According to r2SCAN+rVV10, NaBr(100) [Fm-3m] deposited on LaCuOSe(102) [P4/nmm] has an interfacial work of separation of 0.614 J/m2, a minimum distance across the interface d_min of 2.33 Å and an interfacial dipole shift of -0.393 eV.